Calculated properties

TiSnO4 [Cmmm, No. 65] | r2SCAN meta-GGA | electron mass (along c) 0.68 m_e | electron mass (along a) 0.81 m_e | electron mass (along b) 0.94 m_e
Ag3TaF8 [C222, No. 21] | r²SCAN+rVV10 | electron mass (along b) 0.64 m_e | electron mass (along a) 0.88 m_e | electron mass (along c) 1.1 m_e
Rb3CeAc2S6 [C2/m, No. 12] | r²SCAN+rVV10 | electron mass (at 6° from a) 9.5 m_e | electron mass (along b) 9.9 m_e | electron mass (at 6° from the normal to the ab plane) 17 m_e
K2DyTmS4 [P2/m, No. 10] | r²SCAN+rVV10 | electron mass (along b) 0.50 m_e | electron mass (at 3° from a) 0.51 m_e | electron mass (at 3° from the normal to the ab plane) 0.73 m_e
RaSiH6 [R-3m, No. 166] | r2SCAN meta-GGA | electron mass (in the ab plane) 0.27 m_e | electron mass (along c) 0.57 m_e
RbCaCl3 [I4/mcm] | r²SCAN+rVV10 | electron mass (in the ab plane) 0.43 m_e | electron mass (along c) 0.44 m_e
Na2Nb2O5Cl2 [I4/mmm, No. 139] | r2SCAN meta-GGA | electron mass (in the ab plane) 0.30 m_e
KCuNiF6 [Ima2, No. 46] | r²SCAN+U | electron mass (along c) 2.1 m_e | electron mass (along a) 13 m_e | electron mass (along b) 13 m_e